Hf₂Ni₂GaSb in I-42d, #122 by DFT-PBEsol → energy of formation -0.70 eV per atom
ordered ZnSe₀.₂₅Te₀.₇₅ in Cm, #8 by PET-OMat-S (machine-learned potential) → energy of formation -0.52 eV per atom
In4AlP3As2 in Imm2 by DFT (LDA) (remark: doubtful: it includes the strain energy of another functional's geometry) → energy of formation -0.26 eV per atom
Sc₃Pt₃CuGe₂ in P-62m, #189 by r2SCAN+SOC (remark: doubtful: it includes the strain energy of another functional's geometry) → energy of formation -1.04 eV per atom
Cu₂GeS₂Se in Imm2, #44 by DFT-r2SCAN → energy of formation -0.40 eV per atom
Mg₂La₃Au₃Sn in Amm2, #38 by MACE-MPA-0 (machine-learned potential) → energy of formation -0.75 eV per atom
RbMnO2 in P-1 by r2SCAN+rVV10 (remark: not the ground state) → energy of formation -2.00 eV per atom
ordered BaScAuTe₁.₅Se₁.₅ in Pm, #6 by DFT-r2SCAN → energy of formation -1.42 eV per atom
Mg4TeS3O16 in P-43m by DFT-PBEsol → energy of formation -1.86 eV per atom
V₈N in P4₂/mnm, #136 by r2SCAN+D3(BJ) → energy of formation -0.40 eV per atom
Pt₅Al in P-62m, #189 by DFT-PBEsol → energy of formation -0.39 eV per atom
Ca₂Pd₃Sb in P6₃/mmc, #194 by DFT-HSE06 (remark: doubtful: it includes the strain energy of another functional's geometry) → energy of formation -0.92 eV per atom
ordered CdSe₀.₅S₀.₂₅Te₀.₂₅ in Cm, #8 by LAK (remark: doubtful: it includes the strain energy of another functional's geometry) → energy of formation -0.77 eV per atom
CaZnP in C2/m, #12 by DFT-r2SCAN → energy of formation -0.89 eV per atom
Bi2Sb2S3Se3 in Pmc21, sheet, 1 layer by r2SCAN+D3(BJ) → energy of formation -0.26 eV per atom
Sr2Ni4SiGe in P21/m by PET-OMat-S (machine-learned potential) → energy of formation -0.45 eV per atom
Ni₃PdGe₄ in Cc, #9 by DFT-PBEsol → energy of formation -0.38 eV per atom
rhombohedral trinickel carbide by r2SCAN+rVV10 (remark: doubtful: it includes the strain energy of another functional's geometry) → energy of formation 0.05 eV per atom [expt.: Ni3C (hexagonal, R-3c): formation enthalpy = 36 kJ/mol (298 K)]
CaY₂As₂ in P4/mbm, #127 by vdW-DF-cx (remark: doubtful: it includes the strain energy of another functional's geometry) → energy of formation -1.28 eV per atom
AgCuIn₂S₄ in I-42m, #121 by DFT-r2SCAN → energy of formation -0.62 eV per atom
Ba₃SiCl₂ in Immm, #71 by PET-OMAD-S+D3(BJ) (machine-learned potential) → energy of formation -1.53 eV per atom
Hf₂Cu₂GeSiBiSb in I2₁2₁2₁, #24 by DFT-r2SCAN → energy of formation -0.22 eV per atom
AgBiF₄ in I4₁md, #109 by DFT-r2SCAN → energy of formation -2.06 eV per atom
Hg2SeTe in R3m by optB88-vdW → energy of formation -0.14 eV per atom